| compound | theory | remark | result |
|---|---|---|---|
| amorphous germanium-silicon-arsenic-selenium (9 at.% Ge, 29 at.% Si, 27 at.% As and 35 at.% Se) | r2SCAN+rVV10 | a learned potential made the glass | constant-volume specific heat (harmonic approximation, 100 K) 0.225 J/g·K; constant-volume specific heat (harmonic approximation, 150 K) 0.285 J/g·K; constant-volume specific heat (harmonic approximation, 200 K) 0.322 J/g·K; constant-volume specific heat (harmonic approximation, 250 K) 0.345 J/g·K; constant-volume specific heat (harmonic approximation, 300 K) 0.359 J/g·K; constant-volume specific heat (harmonic approximation, 400 K) 0.375 J/g·K |
| amorphous Zn-Sn-Ga-O (cation ratio Zn:Sn:Ga = 41:32:27) | r2SCAN+rVV10 | a learned potential made the glass | constant-volume specific heat (harmonic approximation, 100 K) 0.193 J/g·K; constant-volume specific heat (harmonic approximation, 150 K) 0.282 J/g·K; constant-volume specific heat (harmonic approximation, 200 K) 0.351 J/g·K; constant-volume specific heat (harmonic approximation, 250 K) 0.402 J/g·K; constant-volume specific heat (harmonic approximation, 300 K) 0.440 J/g·K; constant-volume specific heat (harmonic approximation, 400 K) 0.487 J/g·K |
| amorphous Mo42Cu36Al22 | r²SCAN | a learned potential made the glass; the alloy has partly unmixed | constant-volume specific heat (harmonic approximation, 500 K) 0.350 J/g·K; constant-volume specific heat (harmonic approximation, 600 K) 0.353 J/g·K |
| amorphous Si-K-O (cation ratio Si:K = 70:30) | r2SCAN+rVV10 | a learned potential made the glass; the cells have voids | constant-volume specific heat (harmonic approximation, 100 K) 0.323 J/g·K; constant-volume specific heat (harmonic approximation, 150 K) 0.458 J/g·K; constant-volume specific heat (harmonic approximation, 200 K) 0.566 J/g·K; constant-volume specific heat (harmonic approximation, 250 K) 0.656 J/g·K; constant-volume specific heat (harmonic approximation, 300 K) 0.730 J/g·K; constant-volume specific heat (harmonic approximation, 400 K) 0.843 J/g·K |
| amorphous Si-Al-B-O (cation ratio Si:Al:B = 50:29:21) | r2SCAN+rVV10 | a learned potential made the glass | constant-volume specific heat (harmonic approximation, 100 K) 0.276 J/g·K; constant-volume specific heat (harmonic approximation, 150 K) 0.433 J/g·K; constant-volume specific heat (harmonic approximation, 200 K) 0.567 J/g·K; constant-volume specific heat (harmonic approximation, 250 K) 0.680 J/g·K; constant-volume specific heat (harmonic approximation, 300 K) 0.775 J/g·K; constant-volume specific heat (harmonic approximation, 400 K) 0.921 J/g·K |
| amorphous iron-phosphorus (78 at.% Fe and 22 at.% P) | r²SCAN | a learned potential made the glass | constant-volume specific heat (harmonic approximation, 500 K) 0.477 J/g·K; constant-volume specific heat (harmonic approximation, 600 K) 0.482 J/g·K |
| amorphous Hf73Y27 oxide | r2SCAN+rVV10 | a learned potential made the glass | constant-volume specific heat (harmonic approximation, 500 K) 0.350 J/g·K; constant-volume specific heat (harmonic approximation, 600 K) 0.360 J/g·K |
| amorphous tungsten-silicon (44 at.% W and 56 at.% Si) | r²SCAN | a learned potential made the glass | constant-volume specific heat (harmonic approximation, 500 K) 0.246 J/g·K; constant-volume specific heat (harmonic approximation, 600 K) 0.250 J/g·K |
| amorphous Y-doped SiO2 (18 cation % Y) | r2SCAN+rVV10 | a learned potential made the glass | constant-volume specific heat (harmonic approximation, 100 K) 0.246 J/g·K; constant-volume specific heat (harmonic approximation, 150 K) 0.378 J/g·K; constant-volume specific heat (harmonic approximation, 200 K) 0.487 J/g·K; constant-volume specific heat (harmonic approximation, 250 K) 0.576 J/g·K; constant-volume specific heat (harmonic approximation, 300 K) 0.650 J/g·K; constant-volume specific heat (harmonic approximation, 400 K) 0.762 J/g·K |
| amorphous La-Hf-O (cation ratio La:Hf = 58:42) | r2SCAN+rVV10 | a learned potential made the glass | constant-volume specific heat (harmonic approximation, 500 K) 0.341 J/g·K; constant-volume specific heat (harmonic approximation, 600 K) 0.349 J/g·K |
| amorphous B56La37Si7 oxide | r2SCAN+rVV10 | a learned potential made the glass | constant-volume specific heat (harmonic approximation, 500 K) 0.599 J/g·K; constant-volume specific heat (harmonic approximation, 600 K) 0.635 J/g·K |
| amorphous In-W-Zn-O (cation ratio In:W:Zn = 71:16:13) | r2SCAN+rVV10 | a learned potential made the glass | constant-volume specific heat (harmonic approximation, 500 K) 0.412 J/g·K; constant-volume specific heat (harmonic approximation, 600 K) 0.424 J/g·K |
| amorphous Si-doped In2O3 (24 cation % Si) | r2SCAN+rVV10 | a learned potential made the glass | constant-volume specific heat (harmonic approximation, 100 K) 0.178 J/g·K; constant-volume specific heat (harmonic approximation, 150 K) 0.257 J/g·K; constant-volume specific heat (harmonic approximation, 200 K) 0.319 J/g·K; constant-volume specific heat (harmonic approximation, 250 K) 0.366 J/g·K; constant-volume specific heat (harmonic approximation, 300 K) 0.402 J/g·K; constant-volume specific heat (harmonic approximation, 400 K) 0.449 J/g·K |
| amorphous GeS2 | r2SCAN+rVV10 | a learned potential made the glass | constant-volume specific heat (harmonic approximation, 100 K) 0.273 J/g·K; constant-volume specific heat (harmonic approximation, 150 K) 0.363 J/g·K; constant-volume specific heat (harmonic approximation, 200 K) 0.421 J/g·K; constant-volume specific heat (harmonic approximation, 250 K) 0.458 J/g·K; constant-volume specific heat (harmonic approximation, 300 K) 0.481 J/g·K; constant-volume specific heat (harmonic approximation, 400 K) 0.508 J/g·K |
| amorphous Si oxynitride with 29% N | r2SCAN+rVV10 | a learned potential made the glass; the cells have voids | constant-volume specific heat (harmonic approximation, 100 K) 0.227 J/g·K; constant-volume specific heat (harmonic approximation, 150 K) 0.378 J/g·K; constant-volume specific heat (harmonic approximation, 200 K) 0.510 J/g·K; constant-volume specific heat (harmonic approximation, 250 K) 0.623 J/g·K; constant-volume specific heat (harmonic approximation, 300 K) 0.719 J/g·K; constant-volume specific heat (harmonic approximation, 400 K) 0.866 J/g·K |
| amorphous Zr53Hf47 oxide | r2SCAN+rVV10 | a learned potential made the glass | constant-volume specific heat (harmonic approximation, 500 K) 0.407 J/g·K; constant-volume specific heat (harmonic approximation, 600 K) 0.421 J/g·K |